Calculated properties

Task: estimate the r²SCAN+rVV10 result for AcBr2F (P6_3/mmc).
Answer: highest vibration at Γ, without the longitudinal shift 293 cm⁻¹, strongest Raman line between 120 and 400 cm⁻¹ 141 cm⁻¹, scattering efficiency of the strongest Raman line between 120 and 400 cm⁻¹ 167.6 10⁻⁹ per cm and steradian, scattering efficiency of all the Raman lines between 120 and 400 cm⁻¹, longitudinal ones aside 178.7 10⁻⁹ per cm and steradian and share of the strongest Raman line between 120 and 400 cm⁻¹ in the spectrum's area 59 %

Task: estimate the hybrid DFT (HSE06) result for CuGe2P3 (Cc).
Answer: energy of formation -0.14 eV/atom

Q: What does r²SCAN+rVV10 give for K2ZrS3 (C2/c)?
A: The density is 2.59 g/cm³, the energy above competing phases is 24 meV/atom and the cohesive energy is 4.56 eV/atom.

Q: What does r²SCAN+rVV10 give for CaGa2As2 (R-3m)?
A: The calculated band gap is 0.17 eV.